With DFT (PBEsol), we obtain for cubic InSbO₄ in F4̄3m a V/N of 29.3 Å³ per atom. Calculations on 2H-WSe2 in P63/mmc (+4.5% shear strain between [11-20] and [0001]) with HSE06+D3 yield a lowest zone-center optical phonon frequency (negative if imaginary) of 16.09 cm-1.